When CsLa3In2Se6 (P-1, No. 2) is calculated with DFT-r2SCAN, the volumetric mass density is 4.83 g/cm^3, the formation energy with respect to competing phases is 58 meV atom⁻¹ and the crystal binding energy relative to isolated atoms is 4.44 eV atom⁻¹.
We ran DFT-r2SCAN on NaNb6Ge6Sb6 (P4/nmm, No. 129) and found that its volume is 20.0 Å^3/atom.
When MgZnSi2N4 (Pc) is calculated with r2SCAN+rVV10, the computed band-gap energy is 4.08 eV.
We ran DFT-r2SCAN on Sc3CuZn2N (Fd-3m, No. 227) and found that its volume is 15.1 Å^3/atom.